Computed values

When Mn₂OSe [P4̄m2, No. 115] is calculated with HSEsol, the net magnetic moment is 0.00 μB/atom.

When a sheet of SnS (+3.2% uniaxial strain along a shortest lattice vector) is calculated with PBEsol, the lattice constant a is 4.169 Å, the lattice constant b is 4.011 Å, the mean distance to the nearest neighbour is 2.550 Å, the height between the outermost atoms is 2.790 Å, the shortest distance from S to its first shell of neighbours is 2.550 Å and the longest distance from S to its first shell of neighbours is 2.831 Å.

We ran GW (G0W0@PBE) on BaTiO₃ (BTO) [Amm2, No. 38] and found that its computed smallest direct gap is 4.036 eV. Experiment gives BaTiO3 (P4mm) a smallest direct gap of 3.05 eV (298 K, optical absorption).

We ran AM05 on the lithium bismuth hydride LiBiH₆ [R3̄, No. 148] (remark: without LO-TO splitting) and found that its highest zone-center phonon frequency is 1442 cm-1.

When YSi₂NbO₈ [I4̄m2, No. 119] (on the lattice of ScSi2NbO8) is calculated with PBE, the mean distance to the nearest neighbour is 1.700 Å and the mean distance from the Y site to its 8 nearest neighbours is 2.250 Å.

We ran PBEsol on the lanthanum scandium thallium carbide La₃Sc₃Tl₂C₂ [P4̄m2, No. 115] (+3% biaxial strain in the (001) plane, other dimensions held) and found that its mean distance to the nearest neighbour is 2.600 Å, its shortest distance from Tl to its first shell of neighbours is 3.301 Å and its longest distance from Tl to its first shell of neighbours is 3.678 Å.

When CaF₂ (calcium fluoride) [Fm3̄m, No. 225] is calculated with GW (G0W0@PBE), the computed band gap is 10.41 eV. When it is measured, the band gap is 12.0 eV (approximate value).

We ran MACE-MPA-0 (machine-learned potential) on TaSi5C5Sn [Cm] and found that its shear modulus (Hill average) is 62.60 GPa and its Young's modulus (Hill average) is 165.9 GPa.